{"formula": "M'-GdTaO4", "case": "C substitutional on O (3-fold site), C doping level: 6.25%", "xc": "DFT (PBEsol)", "net spin magnetic moment per cell [μB]": 30, "maximum site-projected spin moment [μB]": 6.892}
{"formula": "monoclinic InVO4", "sg": "C2/m, No. 12", "case": "C substitutional on O (site 4 of 5), 1/16 substitution", "xc": "DFT-LDA", "net spin magnetic moment per cell [μB]": 2}
{"formula": "VPt9Pd2", "sg": "P4/mmm, No. 123", "case": "Cr substitutional on vanadium, 1/4 substitution", "xc": "OFR2", "remark": "doubtful", "net spin magnetic moment per cell [μB]": 4.628}
{"formula": "InSbGeTe4", "case": "Cd substitutional on In in a sheet, 1/4 substitution", "xc": "hybrid DFT (HSE06)", "remark": "doubtful", "net spin magnetic moment per cell [μB]": 1}
{"formula": "La3InO6", "sg": "Cmc2_1, No. 36", "case": "Pb substitutional on In, 1/4 substitution", "xc": "TASK", "net spin magnetic moment per cell [μB]": 1, "maximum site-projected spin moment [μB]": 0.274}
{"formula": "InGa6P7", "sg": "P1, No. 1", "case": "neutral P-site vacancy (site 3 of 4), simulation box of 28 atoms", "xc": "TASK", "remark": "doubtful: the moment doesn't fit the electron count, so bands are partly filled on this k-mesh", "net spin magnetic moment per cell [μB]": 0.815, "maximum site-projected spin moment [μB]": 0.228}
{"formula": "Rb3BiF6", "sg": "R3, No. 146", "case": "neutral Rb-site vacancy (site 1 of 3), simulation box of 30 atoms", "xc": "r²SCAN+rVV10", "net spin magnetic moment per cell [μB]": 1, "maximum site-projected spin moment [μB]": 0.182}
{"formula": "ZnSnSiO5", "sg": "Amm2, No. 38", "case": "neutral Sn-site vacancy, simulation box of 48 atoms", "xc": "DFT (r2SCAN)", "remark": "doubtful", "net spin magnetic moment per cell [μB]": 0.000}